{"formula": "In2Al4P3As3", "sg": "P3m1", "xc": "mBEEF", "calculated bandgap [eV]": 1.9}